{"compound": "hydroxylated bixbyite In2O3(111), with 3.4 bridging OH per nm²", "system": "reaction O-ZnCl* + H2O → O-Zn(OH)* + HCl (co-reactant's ligand exchange; following O-H* + ZnCl2 → O-ZnCl* + HCl; the grafted Zn is bonded to one O and one OH of the surface), 1.78 nm² cell", "method": "ωB97M-V//r2SCAN+rVV10", "remark": "not checked against measurements", "pre-reaction adsorption energy, negative when bound [eV]": -1.27, "reaction energy from separated reactants to separated products [eV]": 1.24, "reaction energy at the most stable site found, from separated reactants to separated products [eV]": 1.10}
{"compound": "clean W(110)", "system": "reaction AlCl3 → AlCl2* + Cl* (dissociative adsorption), cell cross-section 1.13 nm² parallel to the surface", "method": "rev-vdW-DF2//r2SCAN+rVV10", "remark": "not checked against measurements", "pre-reaction adsorption energy, negative when bound [eV]": -2.42, "energy change on going from the separated reactants to the product [eV]": -2.62, "energy of reaction from isolated reactants to product, at the best site identified [eV]": -2.75}